formula & space group & case & theory & result & observed \\
\hline
tetragonal titanium ruthenium zinc germanide (TiRu4Zn2Ge) & P4/mmm, #123 & - & optB88-vdW & mean atomic volume 14.1 Å³/atom & - \\
PtS & P42/mmc & -2.4% biaxial strain in the (110) plane & optB86b-vdW & theoretical VBM–CBM gap 0.50 eV & PtS (tetragonal, B17, P42/mmc): band gap = 0.64 eV (polycrystal, thermal gap, p-type) \\